Computed values

[vdW-DF3-opt1] Ba₂ScBiO₆ (Fm3̄m): volume = 14.7 Å³ per atom
[r2SCAN+D3(BJ)] W₂S₃Se (R3m), -3.6% biaxial strain in the (0001) plane: ΔE vs. the undeformed cell = 47.30 meV atom⁻¹, mean in-plane stress σ∥ (positive = tensile) = -11.97 GPa
[HSE] chalcopyrite copper aluminum ditelluride, -1.5% biaxial strain in the (001) plane: out-of-plane strain ε⊥ for the (001) orientation = 1.645 %
[r2SCAN+rVV10] CuPt₄Ni₃ (I4/mmm): volume = 13.1 Å³ per atom
[DFT-LDA] Fe₇Pb (I4/mmm): enthalpy of formation = 0.23 eV atom⁻¹
[PBEsol+D3(BJ)] Ca₂MgAg₄Ga₃ (P4̄m2) (remark: doubtful: it includes the strain energy of another functional's geometry): enthalpy of formation = -0.28 eV atom⁻¹
[MVS] RbAu2PSe4 (I222), +1.5% biaxial strain in the (001) plane: reciprocal of the direction-averaged inverse hole effective mass = 0.696 m₀
[r²SCAN] YSc₂Pd₃ (P4/mmm), -0.8% biaxial strain in the (001) plane: volume = 18.9 Å³ per atom